When ordered Mg0.5Cd0.5Se (Cm) is calculated with DFT-HSE06 (remark: doubtful: it includes the strain energy of another functional's geometry), the mixing energy relative to CdSe and MgSe in the P63mc structure is 2.459 meV per atom.

We ran DFT (LDA) on CsKTe (R-3m) and found that its elastic stiffness c33 is 22.77 GPa, its elastic stiffness c44 is 5.43 GPa, its Poisson's ratio (Hill) is 0.338, its polycrystalline longitudinal sound velocity is 2.452 km/s, its polycrystalline transverse sound velocity is 1.215 km/s and its Debye temperature derived from elastic moduli is 111.5 K.

We ran DFT-PBEsol on La2Ge2Se (R-3m) (strained +2.25% in shear between [0001] and [11-20]) and found that its average DOS within approximately ±0.2 eV of the Fermi level is 0.367 states/eV per atom, its strain energy is 2.015 meV per atom and its shearing stress is 1.146 GPa.

We ran DFT-HSE06 on zinc monoselenide (ZnSe) (R3m) ((0001) in-plane biaxial strain of -1%) and found that its calculated minimum direct band gap is 2.389 eV, its strain energy is 1.890 meV per atom and its average in-plane normal stress (+ tensile, − compressive) is -1.325 GPa. Experimentally, unstrained ZnSe (zincblende, F-43m) has a band gap of 2.7 eV (298 K).